AgZnH2 (space group P4/mmm) by PET-OMAD-S (machine-learned potential) -> lowest optical phonon at the zone centre (negative if imaginary) -434.9 cm⁻¹
Cs2HfPAs (space group Immm) by SevenNet-l3i5 (machine-learned potential) (remark: doubtful: it relaxed to a cell whose proportions differ from the given one's by over 8%) -> volume 44.9 Å³ per atom
barium manganese fluoride (BaMnF4) (space group Cmc21), ferromagnetic by DFT-r2SCAN -> largest spin moment on one atom 4.610 μB; vs measured: BaMnF4 (Cmc21): ordered moment 4.8 μB (for Mn, neutron diffraction)
smithsonite (zinc carbonate) (space group R-3c), -2.4% [0001] uniaxial strain by DFT-PBEsol -> mean transverse strain 0.538 %
RuIrSi4 (space group P4/mmm), keeping the RuCoSi4 lattice by AM05 -> density of states within about 0.2 eV of the Fermi level 0.527 states/eV per atom
Nb3O7F (space group Cmmm) by PW91 -> volume 12.4 Å³ per atom
chromium germanium telluride (CrGeTe3), isolated sheet by DFT-r2SCAN -> ionization energy 5.08 eV
Ga2CO (space group R3m) by DFT-PBE -> lowest optical phonon at the zone centre (negative if imaginary) 112.5 cm⁻¹